First-principles data

Formula; Space group; Case; Theory; Remark; Result
diffusion of the Si self-interstitial along the (211) twin boundary in C11b WSi2; -; -; RPBE; not checked against measurements; segregation energy from the same defect in bulk WSi2 (negative if bound) -4.22 eV
F on O's site in amorphous InGaZnO4; -; at an O site originally bonded to Ga at 1.84 Å, Ga at 1.88 Å, Zn at 2.03 Å, Fermi level at the conduction band minimum, against ½F2 and ½O2; r²SCAN; "a learned potential made the glass; not checked against measurements; one site in one model; in a larger cell the conduction band may take its electrons; includes a lasting rearrangement of the glass"; formation energy (charge -1) 1.68 eV
reaction Ru(tmm)(CO)3* → Ru(tmm)(CO)2* + CO* on Ru(0001) precovered with 10.1 O per nm²; -; 1.59 nm² cell, tmm: trimethylenemethane; rev-vdW-DF2; -; "Ru-C distance in the transition state (breaking bond) 2.72 Å; magnitude of the transition state's imaginary frequency (rigid slab) 101 cm-1; net Bader charge on the adsorbate in the transition state -0.06 e; zero-point correction to the forward barrier -0.01 eV"
gas-phase dissociative ionization e⁻ + iPr-fmd → (CH3)2CHNCHNC(CH3)2⁺ + H + 2 e⁻; -; parent molecule: the neutral radical of the N,N'-diisopropylformamidinato ligand; B2GP-PLYP-D3(BJ)//ωB97X-D3(BJ); not checked against measurements; thermochemical threshold energy at 0 K 9.43 eV
formation of [MoOF(OH)2(H2O)2] from [MoO(OH)3(H2O)] and HF in aqueous solution; -; -; r²SCAN-D4/SMD//B3LYP-D4 with no outer waters; not checked against measurements, and ωB97M-V/SMD's mean absolute error on binding constants is 8.1 log units; log10 of the equilibrium constant at 25 °C 6.5
BaPt2Cd4; #136; at the r2SCAN equilibrium geometry; r²SCAN + spin-orbit coupling + Boltzmann transport with a constant relaxation time; the same calculation in r2SCAN missed its lab check on Hall coefficients for a constant mean free path; "ordinary weak-field Hall coefficient at 295 K (negative if electron-like) (field along a) 1.56 ×10⁻¹⁰ m³/C; ordinary weak-field Hall coefficient at 295 K (negative if electron-like) (field along c) 4.76 ×10⁻¹⁰ m³/C; ordinary weak-field Hall coefficient at 295 K (negative if electron-like) (averaged over directions) 2.63 ×10⁻¹⁰ m³/C"
reaction in water in which HO2⁻ retains its O–O bond while cleaving the Si–O bond of a Si(OSiH3)F2-OSiH3 cluster used to model SiO2; -; explicit solvation by 3 further H2O, 1 mol dm⁻³ etchant, associative mechanism as an alternative to the lowest route found; r²SCAN-D4/SMD//B3LYP-D4; "this method missed its lab check; rough, as a constrained structure stands in for a saddle"; Gibbs energy barrier at 25 °C (largest rise from the reactants or any minimum reached first) 58.5 kJ/mol
t-HfO2 (101) slab in vacuum (P42/nmc, 6 cation layers); -; indexed on a 3.6 × 3.6 × 5.2 Å cell, bare, doped with 1 Al for Hf and 1 F for O per 45 Å² cell, dopants in the outermost cation layer; r²SCAN+rVV10; "not checked against measurements; the doped film is only metastable"; "solution energy (taking up corundum and HF and giving off monoclinic HfO2 and H2O) -0.950 eV per Al; change on doping in the vacuum-level step (face near the dopants minus far face) 0.11 eV"
gaseous CrO2I2; -; name: diiododioxochromium; CCSD(T)//ωB97X-D3(BJ); "not checked against measurements; a large triples correction; spin-contaminated; probably a little low, as the bonds to iodine come out too short"; anion vertical detachment energy 3.69 eV
clean molybdenum (110) surface; -; "reaction Mo(MeCp)(CO)2(NO) → O* + C8H7MoNO2* (Mo(MeCp)(CO)2(NO) = dicarbonyl(methylcyclopentadienyl)(nitrosyl)molybdenum) at a full inhibitor layer of bis(dimethylamino)dimethylsilane (bound by SiMe2(NMe2)2 → SiC6H17N2* + ½ H2; 2.0 per nm²), A = 1.54 nm², P = 10 Pa"; transition-state theory on r²SCAN+rVV10; "not checked against measurements; a spectator ligand has slipped on or left its metal; from a constrained structure, not a true saddle; the inhibitors move aside, over an unknown barrier; the top may be a constrained point on the way into the layer; with estimated vibrations"; "log10 of the net rate per site in s⁻¹, ignoring competing reactions (150 °C) -0.2; log10 of the net rate per site in s⁻¹, ignoring competing reactions (250 °C) -0.5; log10 of the net rate per site in s⁻¹, ignoring competing reactions (350 °C) -0.7"
Ga-Zn-O in the amorphous phase (Ga:Zn at. ratio 5:1); -; Ga atom (bonded to 4 O at 1.82 to 1.87 Å), defect-free quenched configuration #2; LAK on r²SCAN geometries; "such values missed their lab check; a learned potential made the glass"; quadrupole coupling C_Q of ⁷¹Ga 20.3 MHz
bare Si(100)-p(2×2), buckled-dimer reconstruction; -; reaction Hf(NEtMe)4 → Hf(NEtMe)3* + NEtMe* (dissociative adsorption), surface cell area 1.18 nm²; r²SCAN+rVV10; not checked against measurements; "adsorption energy before reaction (negative if bound) -4.19 eV; reaction energy (from the separated reactants to the product, at the best site found) -4.13 eV"
isolated neutral Sn–Xe diatomic system; -; lowest state found, referenced to the free atoms; scalar-relativistic PBE0; not checked against measurements; "interaction energy (2.4 Å apart) 1.821 eV; interaction energy (2.6 Å apart) 0.741 eV; interaction energy (2.8 Å apart) 0.227 eV; interaction energy (3 Å apart) 0.002 eV; interaction energy (3.25 Å apart) -0.089 eV"
beta-Si3N4; -; Ti replacing Si paired with an interstitial H atom, charge -2, spin 1/2, about Cs symmetry, nucleus: Si with 4 N at 1.63 to 1.76 Å, 3.02 Å from the atom with the most spin, mean of 2 alike; r²SCAN on HSE06 geometries; -; net spin on the atom (in its Voronoi cell) 0.009 electrons
an isolated pair of neutral Nb and Ru atoms; -; lowest electronic state found; scalar-relativistic r²SCAN; -; "highest occupied orbital energy (0.7 Å apart) -3.49 eV; highest occupied orbital energy (0.8 Å apart) -3.35 eV; highest occupied orbital energy (0.9 Å apart) -3.15 eV; highest occupied orbital energy (1 Å apart) -3.17 eV; highest occupied orbital energy (1.1 Å apart) -3.20 eV; highest occupied orbital energy (1.2 Å apart) -3.21 eV"
HfO2(-111) (monoclinic, hydroxylated, 2.3 terminal OH nm⁻² + 2.3 bridging OH nm⁻²); -; "surface O atom (bonded to 3 Hf, and to Si of the adsorbate; 1.2 Å below the adsorbate-free surface's top heavy atom) beside intact adsorbed Si(OEt)4, 0.76 nm⁻² coverage"; r²SCAN ΔSCF on r²SCAN+rVV10 geometries; its lab check passed, but had no case like this; "core-level O 1s binding energy (from the vacuum level of the adsorbate-free surface, calibrated to one measured line) 535.46 eV; core-level O 1s binding-energy shift (relative to the substrate's own line) 0.25 eV; initial-state part of the O 1s shift (relative to the substrate's own line) -0.09 eV; final-state (screening) part of the O 1s shift (relative to the substrate's own line) 0.34 eV"
SiH3Cl adsorbed on Si-terminated ZrSi2(021) (axes c < a < b); -; -; rev-vdW-DF2; this method missed its lab check; "adsorption energy (negative if bound) -0.50 eV; formation energy (against SiH4(g), HCl(g) and H2(g)) -1.26 eV"
otherwise H-covered Si(001)-2×1, with one Ga atom in the nearest like top site that isn't bonded to the site; -; reaction B2H6(g) → BH3* + BH3(g) (dissociative adsorption) at the two atoms of one dimer (bare Si and bare Si), no H on Ga, 2.36 nm² cell; r²SCAN+rVV10; not checked against measurements; "adsorption energy before reaction (negative if bound) -0.45 eV; reaction energy (from the separated reactants to the separated products) -0.16 eV"
CaPtSi; #198; at the r2SCAN equilibrium geometry; PBEsol + Boltzmann transport with a constant mean free path; the same calculation in r2SCAN missed its lab check; "apparent carrier density from the size of the mean Hall coefficient at 295 K 0.707 ×10²² cm⁻³; Hall mobility at 295 K per nm of mean free path 2.38 cm²/(V s)"
gas-phase reaction MoO2Br2 + cyclo[OSiH2OSiH2] → MoO2(OSiH2OSiH2Br)Br; -; "second reactant: a molecular model of a siloxane ring of two Si; surface modeled: silica"; ωB97X-D3(BJ); -; "Hirshfeld charge on the Mo in the product 0.91 e; Hirshfeld charge on the Si at the reaction site in the product 0.41 e"
gaseous AlMe(nBu)⁻; -; singlet, anion of: butyl(methyl)aluminium; ωB97X-D3(BJ); -; "shortest Al-C distance (center to ligand) 2.046 Å; longest Al-C distance (center to ligand) 2.052 Å; C-Al-C angle 96 degrees"
gas-phase dissociative ionization e⁻ + SiMe2(nPr) → SiMe(nPr) + CH3⁺ + 2 e⁻; -; -; B2GP-PLYP-D3(BJ)//ωB97X-D3(BJ); not checked against measurements; thermochemical threshold energy at 0 K 12.44 eV
wurtzite AlN; P63mc; Li on Al's site next to Ti on Al's site, in its lowest form at each charge; HSE06; not checked against measurements; "relaxation volume (charge -1, Fermi level at the valence band top) 5.1 Å³; relaxation volume (charge -1, Fermi level at the conduction band bottom) -1.9 Å³; slope of the formation energy with tensile biaxial strain in the (001) plane (charge -1, Fermi level at the valence band top) -277 meV/%; slope of the formation energy with tensile strain under uniaxial stress along [100] (charge -1, Fermi level at the valence band top, minimum over orientations) -110 meV/%; slope of the formation energy with tensile strain under uniaxial stress along [100] (charge -1, Fermi level at the valence band top, maximum over orientations) -93 meV/%"
the gas-phase reaction Nb((CH3)3CN)(N(CH3)2)3 → NbH((CH3)3CN)(N(CH3)2)2 + CH3NCH2; -; -; optB88-vdW//PBE0-D3(BJ); "the same calculation in ωB97M-V missed its lab check on main-group barriers; the saddle lies below the separated products"; activation enthalpy at 298 K (one step) 163.5 kJ/mol